First-principles data

La2FeCoCGe2 (Cm) was studied in PBEsol, where its average DOS within approximately ±0.2 eV of the Fermi level equals 0.646 states/eV per atom, its Hill-averaged shear modulus GH equals 48.67 GPa, its modulus of elasticity (Hill average) equals 125.5 GPa, its Poisson's ratio νH in the Hill approximation equals 0.289, its isotropic aggregate VP equals 4.713 km s⁻¹ and its polycrystalline transverse sound velocity equals 2.567 km s⁻¹.
Within r2SCAN, the Ag2 Co3 Cu2 (11-20) surface (R3m, No. 160) (film 5.2 angstroms in thickness) is found to have an average DOS within approximately ±0.2 eV of the Fermi level of 0.503 states/eV per atom, a spin polarization around the Fermi energy of -40.82 % and a highest spin moment of any atom of 2.125 μB.
the Pd4 Pt1 (110) surface (I4/m, No. 87) (film 8.7 angstroms in thickness) was studied in PBEsol, where its average DOS within approximately ±0.2 eV of the Fermi level equals 1.894 states/eV per atom.
the Au1 In2 Pd8 (110) surface (C2/m, No. 12) (film 7.7 angstroms in thickness) was studied in r2SCAN+SOC, where its average DOS within approximately ±0.2 eV of the Fermi level equals 0.528 states/eV per atom.